DFT results

[rev-vdW-DF2] molybdenum replacing one host atom in the outermost plane of the copper (110) surface (remark: magnetic, but relaxed without spin): Mo z-coordinate relative to the top atoms of the clean slab (positive towards vacuum) = 0.10 Å, off-site displacement of Mo = 0.10 Å, shortest d(Mo–Cu) = 2.54 Å, Bader effective charge of Mo = 0.40 e, maximum host-atom displacement Δr_max = 0.03 Å